DFT results

When an O atom (bonded to C, and to Zr of the surface) of intact adsorbed CoCp(CO)2 on hydroxylated monoclinic ZrO2 (-111) facet with 4.5 μ-OH groups per nm² (adsorption density 0.75 nm⁻²) is calculated with PBEsol ΔSCF on r²SCAN+rVV10 geometries (remark: not checked against measurements; less sure, as electrons probably drifted into a level that the hole pulls down), the core-level O 1s binding-energy shift (relative to O bonded to C in gaseous CoCp(CO)2) is -0.42 eV.

We ran rev-vdW-DF2//r²SCAN+rVV10 on SOCl2 adsorbed on bare monoclinic HfO2(-111) (coverage 0.76 per nm², intact) (remark: not checked against measurements; partly dissociated, with a bond stretched by over 18%; at best metastable, as a reacted form is lower in r2SCAN+rVV10) and found that its Ead (negative values indicate attraction to the surface) is -1.67 eV.